Calculated properties

Rb2ReI6 [I4/m] / r²SCAN+rVV10 / largest atomic moment 2.12 μB / magnetisation 0.00 T / lead of parallel spins over the best other order -16 meV per magnetic atom
CaMn3O6 (calcium manganese oxide) [R3, No. 146] / r²SCAN+U / largest atomic moment 4.04 μB / magnetisation 0.54 T / lead of parallel spins over the best other order -5 meV per magnetic atom
NiCrF6 (nickel chromium fluoride) [R-3, No. 148] / r²SCAN+U / largest atomic moment 1.77 μB / magnetisation 0.00 T / lead of parallel spins over the best other order -14.8 meV per magnetic atom
CrVO3(OH) [P21, No. 4] / r²SCAN+U+rVV10 / largest atomic moment 2.38 μB / magnetisation 0.77 T / lead of parallel spins over the best other order 14.8 meV per magnetic atom
CrF4 (chromium fluoride) [P21/c, No. 14] / r²SCAN+U / largest atomic moment 1.59 μB / magnetisation 0.00 T / lead of parallel spins over the best other order -2 meV per magnetic atom
Y4Bi2F (yttrium bismuth fluoride) [I4/mmm, No. 139] / r2SCAN meta-GGA (remark: the magnetic order is undecided) / largest atomic moment 0.07 μB / magnetisation 0.04 T / size of the spin polarisation at Fermi level 0.0 % / lead of parallel spins over the best other order 0.5 meV per magnetic atom
Li2CrO3 [P-1] / r²SCAN+U (remark: the magnetic order is undecided) / largest atomic moment 1.57 μB / magnetisation 0.13 T / lead of parallel spins over the best other order -24 meV per magnetic atom
CuFeF6 (copper iron fluoride) [R-3, No. 148] / r²SCANh / largest atomic moment 4.01 μB / magnetisation 0.36 T / lead of parallel spins over the best other order 66 meV per magnetic atom
Pa3As4 [I-43d] / r2SCAN meta-GGA / largest atomic moment 0.73 μB / magnetisation 0.21 T / size of the spin polarisation at Fermi level 87 %
Sc7Zr2Cl11 (scandium zirconium chloride) [Amm2, No. 38] / r2SCAN meta-GGA / largest atomic moment 0.28 μB / magnetisation 0.02 T / size of the spin polarisation at Fermi level 69 % / lead of parallel spins over the best other order -1 meV per magnetic atom
Sc2Mn3Al4 [I4/mmm] / r2SCAN meta-GGA / largest atomic moment 3.43 μB / magnetisation 0.00 T / size of the spin polarisation at Fermi level 0.0 % / lead of parallel spins over the best other order -44 meV per magnetic atom
Cr2SiO4 [Fddd, No. 70] / r2SCAN meta-GGA / largest atomic moment 2.88 μB / magnetisation 0.00 T / lead of parallel spins over the best other order -220 meV per magnetic atom